DFT results

[RPBE] isolated Zr adatom at the B-type step (triangular microfacet) on Pt(111) (remark: the same calculation in r2SCAN+rVV10 missed its lab check on barriers; the adatom is metastable, as it's lower once it enters or rearranges the surface): upper-terrace surface diffusion activation energy, hop mechanism = 0.164 eV, ESB for a descending hop (descent transition state relative to terrace transition state) = 0.817 eV
[r2SCAN+rVV10] isolated Sb adatom at the B-type step (triangular microfacet) on Ir(111) (remark: this method missed its lab check on barriers; the program warned about an electronic state): upper-terrace surface diffusion activation energy, hop mechanism = 0.340 eV, migration barrier along the step bottom, by hopping = 0.690 eV, step-edge crossing barrier for a downward hop, referenced to the adatom at the upper edge = 0.617 eV, ESB for a descending hop (descent transition state relative to terrace transition state) = 0.108 eV